[PBEsol] Nb-Mo-Ag-Al compound Nb3Mo3AgAl (#146), neutral Nb antisite on the Mo site, pure-element reservoirs, 32-atom supercell: defect formation enthalpy ΔH_f = 0.00 eV
[r2SCAN+D3(BJ)-ATM] ZnIn3AsSe4 (#1), neutral Se self-interstitial, pure-element reservoirs, 36-atom supercell (remark: doubtful: it includes the strain energy of another functional's geometry): defect formation enthalpy ΔH_f = 1.41 eV
[PBEsol] Ca-Ir-Sn compound Ca3IrSn3 (#2), neutral N at an interstitial site, pure-element reservoirs, 28-atom supercell: defect formation enthalpy ΔH_f = 0.23 eV
[r2SCAN+D3(BJ)] GeTiTe3, neutral Te antisite on the Ti site in a sheet, pure-element reservoirs, 30-atom supercell (remark: doubtful: it includes the strain energy of another functional's geometry): defect formation enthalpy ΔH_f = 2.06 eV
[N12] In8P4As3Sb (P3m1), neutral P vacancy (site 3 of 4), 48-atom cell, from the pure elements (remark: doubtful: it includes the strain energy of another functional's geometry): defect formation enthalpy ΔH_f = 2.51 eV
[rev-vdW-DF2] vanadium tungsten silicide (V2WSi6) (#21), neutral vanadium antisite on the Si site (10-fold site), pure-element reservoirs, 36-atom supercell (remark: doubtful: it includes the strain energy of another functional's geometry): defect formation enthalpy ΔH_f = 1.09 eV
[PET-OMat-S (machine-learned potential)] D019 Co3Pt, neutral B at an interstitial site, pure-element reservoirs, 24-atom supercell: defect formation enthalpy ΔH_f = 0.80 eV
[PET-OMat-S (machine-learned potential)] lanthanum iridium palladium telluride (La4IrPdTe2) (#10), neutral missing La atom (next to 1 Ir, 2 Pd and 3 Te), pure-element reservoirs, 32-atom supercell: defect formation enthalpy ΔH_f = 2.95 eV
[r2SCAN] hafnium tantalum silicide (HfTa3Si2) (#42), neutral missing Hf atom, pure-element reservoirs, 36-atom supercell: defect formation enthalpy ΔH_f = 3.61 eV
[HSE06] CaIn2Bi (P4/mmm), neutral Ca interstitial, 32-atom cell, from the pure elements (remark: doubtful: it includes the strain energy of another functional's geometry): defect formation enthalpy ΔH_f = 0.47 eV
[SevenNet-0 (machine-learned potential)] scandium indium gallium nitride (ScInGaN3) (#5), neutral Sc antisite on the In site (site 1 of 2), pure-element reservoirs, 36-atom supercell: defect formation enthalpy ΔH_f = -4.61 eV
[r2SCAN] Ru-Ir compound RuIr3 (#123), neutral missing Ru atom, supercell size: 32 atoms, chemical potential limit: Ir-rich: defect formation enthalpy ΔH_f = 2.28 eV
[r2SCAN] TaRu5Al4 (P4/mmm), neutral Al-on-Ta antisite, 40-atom cell, from the pure elements: defect formation enthalpy ΔH_f = -0.45 eV
[PBEsol] Ti4TaRu3Al2 (P4mm), neutral Ru-on-Al antisite (next to 4 Al, 2 Ru and 8 Ti), 40-atom cell, from the pure elements: defect formation enthalpy ΔH_f = -0.86 eV
[PBEsol] BaV2O6 (C2/m), neutral O vacancy (site 3 of 3), 27-atom cell, from the pure elements: defect formation enthalpy ΔH_f = 4.70 eV
[optB88-vdW] Ti2Pt2SSe7 (P3m1), neutral Pt vacancy (site 2 of 2), 36-atom cell, from the pure elements (remark: doubtful: it includes the strain energy of another functional's geometry): defect formation enthalpy ΔH_f = 2.98 eV
[AM05] Pb7S5Se2 (#2), neutral Pb self-interstitial, pure-element reservoirs, 28-atom supercell (remark: doubtful: it includes the strain energy of another functional's geometry): defect formation enthalpy ΔH_f = 2.19 eV
[r2SCAN] platinum gallium arsenide (Pt5GaAs) (#123), neutral missing As atom, pure-element reservoirs, 28-atom supercell: defect formation enthalpy ΔH_f = 2.85 eV
[BLYP] AcHgO6I (#149), neutral Ac self-interstitial, pure-element reservoirs, 27-atom supercell (remark: doubtful: it includes the strain energy of another functional's geometry): defect formation enthalpy ΔH_f = -2.95 eV
[HSE06] chromium silver sulfide (CrAg3S4) (#121), neutral missing S atom, pure-element reservoirs, 32-atom supercell (remark: doubtful: it includes the strain energy of another functional's geometry): defect formation enthalpy ΔH_f = 1.79 eV
[HSE06] ordered W0.5Mo0.5Ge0.25Si1.75 (#8), neutral missing W atom (next to 2 Ge and 8 Si), pure-element reservoirs, 36-atom supercell (remark: doubtful: it includes the strain energy of another functional's geometry): defect formation enthalpy ΔH_f = 3.34 eV
[r2SCAN] CdInGaSe2Te2 (#5), neutral missing Te atom, pure-element reservoirs, 35-atom supercell: defect formation enthalpy ΔH_f = 2.19 eV
[r2SCAN+rVV10] Sc-Mo-Cr compound Sc2MoCr (#99), neutral missing Mo atom, pure-element reservoirs, 32-atom supercell: defect formation enthalpy ΔH_f = 2.85 eV
[PBEsol] CaYCu2Ge2 (P-3m1), neutral Y-on-Cu antisite, 24-atom cell, from the pure elements: defect formation enthalpy ΔH_f = 0.57 eV
[HSE06] scandium hafnium sulfide (Sc2HfS4) (#65), neutral missing S atom (4-fold site), pure-element reservoirs, 28-atom supercell (remark: doubtful: it includes the strain energy of another functional's geometry): defect formation enthalpy ΔH_f = 4.23 eV
[r2SCAN] Hf3S2SeTe3 (Cm), neutral Hf vacancy (next to 3 S, 2 Se and 1 Te), 27-atom cell, from the pure elements (remark: doubtful: it includes the strain energy of another functional's geometry): defect formation enthalpy ΔH_f = 5.67 eV
[PBEsol] Na2CuAs (Cmcm), neutral Cu vacancy, 32-atom cell, from the pure elements: defect formation enthalpy ΔH_f = 0.95 eV
[PBEsol] Au-Sn compound AuSn3 (#5), neutral Sn antisite on the Au site, supercell size: 32 atoms, chemical potential limit: Sn-rich: defect formation enthalpy ΔH_f = 0.24 eV
[SevenNet-0 (machine-learned potential)] Sr-Mg-In compound SrMg5In2 (#71), neutral In antisite on the Mg site (9-fold site), pure-element reservoirs, 24-atom supercell: defect formation enthalpy ΔH_f = -0.17 eV
[PET-OMAD-S (machine-learned potential)] HfTi2TaN4 (Pmm2), neutral Hf vacancy, 32-atom cell, from the pure elements: defect formation enthalpy ΔH_f = 3.96 eV
[PBEsol] Nb4InSiC2 (#187), neutral missing In atom, pure-element reservoirs, 32-atom supercell: defect formation enthalpy ΔH_f = 2.51 eV
[r2SCAN] SrCaMgPAs (#36), neutral missing As atom, pure-element reservoirs, 60-atom supercell: defect formation enthalpy ΔH_f = 4.55 eV